With PBEsol, we obtain for a rutile cell of 8 TiO2 formula units with substitution of 1 Al for Ti and 1 F for O (most energetically favorable configuration examined, (110) film with 0% biaxial misfit strain, symmetry Cm, ideal rutile parent-cell axes a ≤ b) (remark: the same calculation in r2SCAN+rVV10 missed its lab check; the cell is polar, so this may be a frozen ferroelectric's response; r2SCAN+rVV10 missed a lab check of how strain shifts anatase's soft mode; undoped rutile TiO2 comes out much too soft) a soft-mode frequency along a of 91 cm-1, a soft-mode frequency along b of 91 cm-1, a soft-mode frequency along c of 91 cm-1, a soft-mode share of the ionic permittivity along a of 0.12, a soft-mode share of the ionic permittivity along b of 0.12 and a soft-mode share of the ionic permittivity along c of 0.12.

Calculations on B1-phase GaN with Ca occupying 8.33% and Ti occupying 8.33% of cation sites (cell and ions relaxed to zero stress, single Ga40Ca4Ti4N48 SQS cell) with r²SCAN+rVV10 yield an effective coordination number of Ga of 5.8, a mean bond length of Ga of 2.112 Å, an effective coordination number of Ti of 5.6, a mean bond length of Ti of 2.074 Å, an effective coordination number of Ca of 6.0 and a mean bond length of Ca of 2.306 Å.

Calculations on the reaction [C2H3O2]* + Mo(cht)(CO)3 → [C2H3O2]Mo(cht)(CO)2* + CO (Mo(cht)(CO)3 = tricarbonyl(cycloheptatriene)molybdenum) at a full inhibitor layer of acetic acid (bound by AcOH + OH* → C2H3O2* + H2O; 3.4 per nm²), less one molecule per cell, on a-SiO2 (4.1 OH/nm²) (A = 1.45 nm², P = 10 Pa) with transition-state theory on r²SCAN+rVV10 (remark: not checked against measurements; an unconfirmed saddle; one patch of a glass that a learned potential made; the slab has a lower form; with estimated vibrations) yield a log10 of the net rate per site in s⁻¹, ignoring competing reactions (150 °C) of -11.8, a log10 of the net rate per site in s⁻¹, ignoring competing reactions (250 °C) of -9.8 and a log10 of the net rate per site in s⁻¹, ignoring competing reactions (350 °C) of -8.3.

Calculations on O2 adsorbed on Al/Co-terminated CoAl(110) with optB88-vdW//rev-vdW-DF2 (remark: the same calculation in rev-vdW-DF2 missed its lab check on binding energies; some starts fell apart, so it may be short-lived) yield a harmonic free energy of adsorption at 10 Pa (200 °C) of -1.13 eV, a harmonic free energy of adsorption at 10 Pa (300 °C) of -0.88 eV and a harmonic free energy of adsorption at 10 Pa (400 °C) of -0.64 eV.